Calculated properties

La1 Sb2 Sr2 in P-3m1 | r2SCAN+rVV10 | ε$_2$ at 3 eV excluding the intraband (Drude) term 9.7 | ε$_2$ at 5 eV excluding the intraband (Drude) term 6.3
Ba1 P2 Pt1 in P2/m | r2SCAN | ε$_2$ at 0.5 eV excluding the intraband (Drude) term 3.6 | ε$_2$ at 0.75 eV excluding the intraband (Drude) term 3.3 | ε$_2$ at 1 eV excluding the intraband (Drude) term 2.9 | ε$_2$ at 1.25 eV excluding the intraband (Drude) term 4.5 | ε$_2$ at 1.5 eV excluding the intraband (Drude) term 10 | ε$_2$ at 2 eV excluding the intraband (Drude) term 16
Er1 Hg1 in Pm-3m | r2SCAN | ε$_2$ at 3 eV excluding the intraband (Drude) term 13 | ε$_2$ at 5 eV excluding the intraband (Drude) term 4.7
Hf4 N1 Se5 in C2/m | r2SCAN | ε$_2$ at 0.5 eV excluding the intraband (Drude) term 8.6 | ε$_2$ at 0.75 eV excluding the intraband (Drude) term 3.0 | ε$_2$ at 1 eV excluding the intraband (Drude) term 3.1 | ε$_2$ at 1.25 eV excluding the intraband (Drude) term 5.9 | ε$_2$ at 1.5 eV excluding the intraband (Drude) term 7.9 | ε$_2$ at 2 eV excluding the intraband (Drude) term 13